crystal & space group & system & functional & remark & result \\
\hline
In-Ga-Zn oxide (amorphous, 2:1:2 metal atomic ratio) & - & Zn atom (bonded to 4 O; 2.91 Å from the defect) at an O vacancy with one H 2.2 Å away (charge -1; as H on metal; the missing O was bonded to 2 In and 1 Zn; the metals nearest to the vacant site are Zn at 1.7 Å, In at 2.0 Å, In at 2.4 Å, Zn at 2.9 Å and Ga at 3.5 Å) & r2SCAN & not checked against measurements; a learned potential made the glass; metals trap two of the electrons, and in HSE06 such forms are almost never as stable as charge +1; without the cell's charged background, about 0.2 eV higher per unit of positive charge; with the core hole its sign may differ & Zn 1s BE shift (initial state only) vs. mean Zn BE of the defect-free film 0.27 eV; initial-state contribution to the Zn 1s binding energy shift, referenced to the same atom with no defect present 0.28 eV \\
atomic O adsorbed on Rh(211) precovered with 1.7 acac per nm² & - & 1.78 nm² cell, acac: acetylacetonate & optB88-vdW//rev-vdW-DF2 & the same calculation in rev-vdW-DF2 missed its lab check on clean surfaces & formation energy relative to H$_{2}$O(g) and H$_{2}$(g) 0.00 eV \\
cubic GaP & - & Ta incorporated on the Ga sublattice, most favourable atomic arrangement for each defect charge & DD-r²SCAN & not checked against measurements & lowest eigenvalue of the elastic dipole tensor in charge state +1, with the Fermi level at the VBM (positive for lattice expansion) 4.1 eV; elastic dipole P$_{mid}$ (intermediate eigenvalue, positive for outward expansion of the crystal), charge +1, E$_{F}$ = VBM 4.1 eV; largest principal value of the elastic dipole tensor in charge state +1 with the Fermi level at the VBM (positive for lattice expansion) 6.2 eV \\
Al(iPr-amd)I2 adsorbed on Al/Cu-terminated θ-CuAl2(101) & - & iPr-amd: N,N'-diisopropylacetamidinate & detailed balance with unit sticking on rev-vdW-DF2 & this method missed its lab check on binding energies; some starts fell apart, so it may be short-lived & log10 of the thermal desorption rate constant k$_{des}$ in s⁻¹ at 200 °C 6.5; log10 of the thermal desorption rate constant k$_{des}$ in s⁻¹ at 300 °C 8.8; log10 of the thermal desorption rate constant k$_{des}$ in s⁻¹ at 400 °C 10.4 \\
a-InGaZnO$_{4}$ obtained at a quenching rate of 270 K ps⁻¹ & - & O atom (bonded to 1 In, 1 Ga and 2 Zn; 3.13 Å from the defect) at an O vacancy with one H 4.0 Å away (charge +1; as H on metal; the missing O was bonded to 1 In and 2 Zn; the metals nearest to the vacant site are Zn at 1.8 Å, In at 2.2 Å, Zn at 2.3 Å, In at 2.8 Å and Ga at 3.1 Å) & LAK on r²SCAN geometries & such values missed their lab check; a learned potential made the glass; includes a lasting rearrangement of the glass & NQCC C_Q for ¹⁷O 3.61 MHz \\
N$_{2}$O* → NO* + N* on Ir(111) already carrying 7.8 × 10¹⁴ Cl adatoms/cm² & - & surface cell area 1.03 nm² & harmonic transition-state theory on r²SCAN+rVV10//rev-vdW-DF2 & the same calculation in rev-vdW-DF2 missed its lab check on clean surfaces' barriers; the layer rearranges into a higher form than its reference, and a lower one may exist; the search may have missed a lower arrangement of the layer; an earlier saddle may be higher & lg(k$_{rev}$/s⁻¹) at 300 °C, site-normalised, unit coverages -1.2 \\
polar orthorhombic (Pca21) Hf$_{0.5}$Zr$_{0.5}$O$_{2}$ with Al on 6.25% of the cation sites and F on 3.12% of the anion sites & - & stress-free cell, one SQS of composition Hf$_{15}$Zr$_{15}$Al$_{2}$O$_{62}$F$_{2}$, uniform +P to -P reversal, polar ↔ spacer layers & PBEsol & not checked against measurements; another path to the same state is lower & transition-state energy for polarization switching, relative to the initial polar state 69.7 meV per formula unit \\
Al–Sb bond cleavage in AlCl2(H2O)-SbH2 (a cluster model of AlSb) by HF in aqueous solution & - & 3 further explicit waters, etchant at 1 mol/L, a path on which the metal first binds the new group & ωB97M-V/C-PCM//B3LYP-D4 & this method missed its lab check; includes the metal's uptake of water; the metal may hold too few waters & relative Gibbs energy of the pre-reactive complex (25 °C, separated reactants as zero) 2.8 kJ/mol; first transition-state free energy with respect to infinitely separated reactants (aluminum–fluorine bond formation and hydrogen transfer, 25 °C) 17.3 kJ/mol; G(intermediate) − G(separated reactants) at 25 °C (bond intact, new non-aqua ligand on the metal) -29.1 kJ/mol; free energy of the second transition state (Al–Sb bond breaking and 2 hydrogen transfers) with respect to the isolated reactants at 25 °C 3.2 kJ/mol; product-complex free energy at 25 °C, referenced to the free reactants -129.4 kJ/mol \\
hydroxylated monoclinic ZrO2(-111), with 4.5 bridging OH per nm² & - & C atom (bonded to 3 H and C) of intact adsorbed RuCpEt(CO)2, coverage 0.75 per nm² & HSE06 ΔSCF on r²SCAN+rVV10 geometries & not checked against measurements & core-level C 1s binding-energy shift (relative to C bonded to 3 H and C in gaseous RuCpEt(CO)2) -0.28 eV \\
gaseous SbCl3(SMe2)⁻ & - & doublet, anion of: trichloro(dimethyl sulfide)antimony & ωB97X-D3(BJ) & - & highest Hirshfeld spin population among the chlorine atoms 0.07; Hirshfeld spin population on the dimethyl sulfide ligand 0.04 \\
amorphous SiO$_{2}$ surface with 4.1 OH groups per nm² & - & band of the bend of OH bonded to Si (one mode per cell) at the reacting site before the step O-H* + (O)2HfCl2* → (O)3HfCl* + HCl (earlier: HfCl4 binds at O-H and loses Cl as HCl, then the grafted group loses Cl as HCl to another O-H), cell area 1.5 nm² & PBEsol & such values missed their lab check in r2SCAN+rVV10; one small patch, and a learned potential made the glass & harmonic vibrational frequency 887 cm^-1 \\
cubic Y$_{2}$O$_{3}$ & - & F incorporated on the O sublattice adjacent to Al incorporated on the Y sublattice, charge +1, C1 symmetry, local vibrational mode: the only one, mainly a stretch of O-Al & HSE06 at r²SCAN's lattice & its lab check passed, but had no case like this; may lie within the host's longitudinal optical band & harmonic frequency 649 cm^-1 \\
reactant complex of the gas-phase abstraction Rh(EtCp)(chd) + Br → Rh(cyclo[C(CHCH3)CHCHCHCH])(chd) + HBr & - & doublet; chd: 1,3-cyclohexadiene & r²SCAN-D4//ωB97X-D3(BJ) & not checked against measurements & ΔH(298 K) relative to separated reactants -121.9 kJ/mol \\
amorphous HfO2 with 6.7 F per nm² & - & Si atom (in Cl3Si; bonded to 3 Cl, and to O of the surface) of reacted SiCl4 (split into Cl3Si (on O) and Cl (on Hf)), coverage 0.84 per nm² & r²SCAN ΔSCF on r²SCAN+rVV10 geometries & not checked against measurements; one small patch, and a learned potential made the glass; the surface is metastable, as it has a lower form; other products may be lower & Si 2p3/2 binding energy shift relative to Si bonded to 4 Cl in gas-phase SiCl$_{4}$ -1.18 eV; ΔBE_initial(Si 2p3/2) vs. Si bonded to 4 Cl in SiCl$_{4}$(g) -0.19 eV; Si 2p3/2 core-level shift minus its initial-state part, relative to Si bonded to 4 Cl in gas-phase SiCl$_{4}$ -0.99 eV \\
CN on Si-terminated HfSi(210) (b < c < a setting) & - & - & optB88-vdW//rev-vdW-DF2 & the same calculation in rev-vdW-DF2 missed its lab check & formation energy relative to CH$_{4}$(g), NH$_{3}$(g) and H$_{2}$(g) 1.75 eV \\
NbC & Fm-3m, No. 225 & Sb interstitial migration & RPBE on r²SCAN geometries & not checked against measurements; the ideal crystal is unstable in this method & E$_{int}$ − E$_{min}$, with E$_{int}$ for the true interstitial and E$_{min}$ for the lowest-energy form, on a host site 3.09 eV \\
SiH$_{3}$N(CH$_{3}$)$_{2}$ at Si-terminated MoSi$_{2}$(112) (tetragonal polymorph) precovered by 8.1 CO per nm² & - & surface cell area 1.24 nm² & rev-vdW-DF2 & this method missed its lab check on clean surfaces; the surface itself rearranges; the layer rearranges into a lower form than its reference; the layer has a lower arrangement that the search missed; may include a further rebuilding of the surface; it binds differently on the clean surface & shift in adsorption energy vs. the clean surface (positive if weaker) 0.88 eV \\
Pt adatom on Cu(110) & - & - & transition-state theory on RPBE with r²SCAN+rVV10's prefactor & the same calculation in r2SCAN+rVV10 missed its lab check on barriers & adatom hop rate per path along the easy diffusion direction at 25 °C 39000 s⁻¹; adatom hop rate per path along the easy diffusion direction at 100 °C 1.4e+06 s⁻¹; adatom hop rate per path along the easy diffusion direction at 250 °C 7.8e+07 s⁻¹; adatom hop rate per path along the easy diffusion direction at 400 °C 7.3e+08 s⁻¹ \\
gaseous B(SH)3 & - & name: tris(sulfanyl)borane & G0W0@ωB97X-D3(BJ)//ωB97X-D3(BJ) & not checked against measurements & negative of the energy of occupied level 7 relative to vacuum, counted from the highest, degenerate levels grouped 22.7 eV; negative of the energy of occupied level 8 relative to vacuum, counted from the highest, degenerate levels grouped 24.5 eV \\
a shorted capacitor of wurtzite ZnO (0001) between Mo(110) electrodes & - & 8 cation planes thick, bcc Mo strained to fit the film, single domain & PBEsol on r²SCAN+rVV10 geometries & the same calculation in HSE06 missed its lab check; an interface reacted; carriers spilled into the film in r2SCAN+rVV10, so barriers and fields reflect a pinned band edge, not the interface & electron barrier height for polarization directed away from the interface -0.78 eV; conduction-band offset from the electrode Fermi level (P toward the interface) -0.74 eV; hole injection barrier at the electrode from which the polarization points away 1.49 eV; depth of the valence-band maximum below the electrode Fermi level (P toward the interface) 1.45 eV \\
reaction Pt(CH2CHCH2)2* → Pt(CH2CHCH2)* + CH2CHCH2* on Si-terminated PtSi(011) (axes b < a < c) precovered with 2.5 H per nm² & - & surface cell area 1.58 nm² & harmonic transition-state theory on RPBE//rev-vdW-DF2 & the saddle is mainly another motion than the bond's breaking; may be too fast, as any rise to the separated fragments isn't counted & log10 k$_{fwd}$ (s⁻¹) at 200 °C 11.2; log10 k$_{fwd}$ (s⁻¹) at 300 °C 11.6; log10 k$_{fwd}$ (s⁻¹) at 400 °C 12.0; log10 of the unblocked reaction probability per gas-surface encounter at 300 °C (no blocking by the layer) 0.0 \\
amorphous In-Zn-O with In:Zn = 1:2 & - & O atom (of a hydroxyl; neighbours In at 2.12 Å (which has 6 O), In at 2.14 Å (6 O); H at 0.978 Å; 0.98 Å from the defect) at interstitial H (charge +1; as a hydroxyl; nearest metals Zn at 2.3 Å, In at 2.5 Å, In at 2.6 Å, In at 2.8 Å and In at 2.9 Å) & HSE06 ΔSCF on r²SCAN geometries & a learned potential made the glass; without the cell's charged background, about 0.2 eV higher per unit of positive charge & O 1s BE shift vs. mean O BE of the defect-free film 0.94 eV \\
wurtzite AlN & - & Ag incorporated on the Al sublattice, spin state with total moment 3 μB for defect charge +1 and 2 μB for defect charge 0 & HSE06 + one-dimensional multiphonon theory & such values missed their lab check badly, and real capture can be far faster & σ$_{p}$(T = 300 K) for direct multiphonon capture of a hole at a defect of charge 0 1.6e-17 cm²; σ$_{p}$(T = 150 K) for direct multiphonon capture of a hole at a defect of charge 0 1.8e-17 cm²; σ$_{p}$(T = 450 K) for direct multiphonon capture of a hole at a defect of charge 0 1.8e-17 cm²; direct multiphonon rate coefficient for hole capture at T = 300 K into the defect with initial charge q = 0 1.5e-10 cm³/s; activation energy of the hole capture cross section near 300 K for charge state 0 0.00 eV \\
[Fe(C$_{2}$HO$_{4}$)(H$_{2}$O)$_{4}$]⁺(aq) & - & octahedral, quintet, ligand bound by 2 carboxyl O, protonated at carboxyl O; ligand, in any protonation state: oxalate & B3LYP-D4/C-PCM with no outer waters & - & max. harmonic vib. freq. 3833 cm^-1 \\
cubic ZnSe & - & Ti incorporated on the Zn sublattice, spin state with total moment 0 μB for defect charge +2 and 1 μB for defect charge +1 & HISS + one-dimensional multiphonon theory with HSE06 coupling & other routes probably dominate; such values missed their lab check badly, and real capture can be far faster & σ$_{p}$(T = 300 K) for direct multiphonon capture of a hole at a defect of charge +1 1.1e-23 cm² \\
isolated TiO$_{2}$(101) slab of 6 cation layers cleaved from bulk anatase (I41/amd) & - & 1 Si_Ti in a bare 2×1 cell of 39 Å², dopants in the first subsurface cation layer & LDA on r²SCAN+rVV10 geometries & the same calculation in r2SCAN+rVV10 missed its lab check & energy of segregation from the middle of the slab (negative if exothermic) -0.069 eV per Si \\
diamond cubic Si & Fd-3m, No. 227 & substitutional Se impurity adjacent to a substitutional Sb impurity, most favourable atomic arrangement for each defect charge & r2SCAN & the pair may not be bound & V$_{rel}$ (q = +2, E$_{F}$ = VBM) 18.6 Å^3; relaxation volume in charge state +2 with the Fermi level at the conduction band minimum 13.0 Å^3; biaxial strain coefficient of the formation energy ((001) plane, tensile strain positive) in charge state +2, Fermi energy at the valence-band maximum -142 meV/%; strain derivative of the defect formation energy for uniaxial stress along [110] (tensile strain positive), charge state +2, E$_{F}$ at the VBM, minimum over defect orientations -92 meV/%; max ∂E$_{form}$/∂ε for [110] uniaxial stress, tension positive, maximum taken over orientations, charge state q = +2, ε$_{F}$ = VBM -42 meV/% \\
bixbyite In2O3 & Ia-3 & Ge on In's site next to Zn on In's site, charge +1, spin 1/2, on the In site with 6 O at a mean 2.18 Å and the In site with 6 O at a mean 2.19 Å, about C1 symmetry, nucleus: In with 6 O at 2.11 to 2.27 Å, 2.27 Å from the atom with the most spin & DD-PBE0 on HSE06 geometries & a lower, rearranged state exists; the isotropic part lacks core polarization & indium-115 isotropic HFC constant -82.7 MHz; anisotropic ¹¹⁵In hyperfine interaction constant b (A∥ = a + 2b) -1.41 MHz \\
1.5% biaxially compressed SiO$_{2}$/Si(001) & - & Si atom (bonded to 4 Si at 2.34 to 2.58 Å; 2.1 Å from the defect's centre; 6.3 Å into the Si from the interface) at a Si vacancy (charge -1; spin moment 1 μB; 7.7 Å into the Si from the interface) in a stack & HSE06 & one small model of the interface & q_Si (IAO, ground state) -0.11 e \\
protonolysis reaction SnCl4 + (CH3)2NNH2 → Sn(CH3N(CH3)NH)Cl3 + HCl in the gas phase & - & - & transition-state theory with Eckart tunneling on PW6B95-D3(BJ)//ωB97X-D3(BJ) & the same calculation in ωB97M-V missed its lab check on rates & decadic logarithm of the reaction rate constant in cm³ per molecule per second at 100 °C in the high-pressure limit -22.5; decadic logarithm of the reaction rate constant in cm³ per molecule per second at 200 °C in the high-pressure limit -20.9; decadic logarithm of the reaction rate constant in cm³ per molecule per second at 300 °C in the high-pressure limit -19.8; decadic logarithm of the reaction rate constant in cm³ per molecule per second at 400 °C in the high-pressure limit -19.0 \\
tungstenite (WS$_{2}$) & P6$_{3}$/mmc, No. 194 & H interstitial defect adjacent to Mo incorporated on the W sublattice, 2H polytype, at the measured lattice, charge +1, Cs symmetry, local vibrational mode: the highest of 5 & HSE06 & - & harmonic frequency 1604 cm^-1 \\
InSb & F-43m, No. 216 & fully relaxed (111)[-1-12] shear deformation & RPBE & - & true shear stress τ at γ = 21% 3.30 GPa; true shear stress τ at γ = 24.5% 3.66 GPa; true shear stress τ at γ = 28% 3.74 GPa; true shear stress τ at γ = 31.5% 3.65 GPa \\